Computed values

Calculations on AuC₂Sc (space group Amm2) (on the lattice of ScNiC2) with PBEsol yield a D(E) averaged from about 0.2 eV below to about 0.2 eV above EF of 0.229 states/eV per atom, a mean magnitude of the group velocity on the Fermi surface of 4.442 10⁵ m/s, a polarization-averaged intraband plasma energy of 3.669 eV and a directionally averaged resistivity–mean free path product of 19.24 10⁻¹⁶ Ω m². Calculations on K3Sc3Se2STe3 (space group Cm) with r2SCAN yield an average distance from Se to its 3 nearest neighbors of 2.780 Å and an average distance from S to its 3 nearest neighbors of 2.655 Å. With CAM-B3LYP, we obtain for As₄Ga₂In₃Sb (space group R3m) a calculated Eg^dir of 1.321 eV. With LDA, we obtain for Li2ZnCl2Br2 (space group Cmmm) (remark: doubtful: it includes the strain energy of another functional's geometry) a heat of formation of -1.60 eV/atom.